DFT results

A Se atom occupying an O lattice site (site 4 of 4) in Ba3Sr4O7 (barium strontium oxide) (#71) (substituted fraction x = 1/14) was studied in LDA (remark: doubtful: it includes the strain energy of another functional's geometry), where its substitution energy equals 3.2 eV.
Within r2SCAN, a neutral As-on-In antisite defect (site 6 of 6) in In6P2As3Sb (#1) (24-atom supercell, elemental reference states) is found to have a formation energy of 2.0 eV.
Within PET-OMAD-S (machine-learned potential), a neutral Se-on-S antisite in HfTiS2Se2 (P2/m) (24-atom cell, from the pure elements) (remark: doubtful: it includes the strain energy of another functional's geometry) is found to have a formation energy of 0.3 eV.
Within r2SCAN, Rh3In intermetallic (#59) is found to have a volume of 15 Å³/atom.
The (110) surface of LaPtGe3 (lanthanum platinum germanide) (#10) (film 12.0 angstroms in thickness) was studied in HSE06, where its density of states within about 0.2 eV of the Fermi level equals 0.270 states/eV per atom.
A neutral missing Ni atom in NiAlSn intermetallic (#216) (24-atom supercell, elemental reference states) was studied in PBEsol, where its formation energy equals 1.6 eV.
Within LDA, ordered CdGeAs0.5P1.5 (#5) is found to have a mean electron effective mass of 0.05 m_e.
Within r2SCAN+D3(BJ)+SOC, a neutral missing In atom (site 1 of 2) in Mg12PtIn3 intermetallic (#123) (32-site supercell) is found to have a density of states within about 0.4 eV of the Fermi level of 0.401 states/eV per atom.